compound; symmetry; theory; mean electron mass [electron masses]
CoYH4; No. 63; DFT (r2SCAN); 1.30
ZrTiPd2Sn2; Pm; DFT (r2SCAN); 0.79
HgZnTe2; Pmn21; r2SCAN+rVV10; 0.06
SnCrKSe4; No. 6; r2SCAN+rVV10; 0.57
C8H12N2O5; No. 2; r2SCAN+rVV10; 29.00
SrEr2Se4; Pnma; r2SCAN+rVV10; 0.47
PrTl3S3; No. 11; r2SCAN+rVV10; 0.33
BiGaNi2Hf2; No. 122; DFT (r2SCAN); 0.59
Sr2SBr2; No. 164; r2SCAN+rVV10; 0.62
Co2K6O5; No. 136; r2SCAN+U; 0.63
Ga4Sb3As; I-42m; r2SCAN+rVV10; 0.07
OsAcLiH6; No. 187; DFT (r2SCAN); 1.10
In2MnO5; No. 62; r2SCAN+U; 0.74
KScPuCl6; P-31c; r2SCAN+rVV10; 17.00
RbO2; Immm; DFT (r2SCAN); 1.80
CaGe(PO4)2; C2/c; DFT (r2SCAN); 0.73